A 2D form of 2H-tungsten ditelluride (2 layers) was studied in rVV10, where its ionization energy equals 4.8 eV.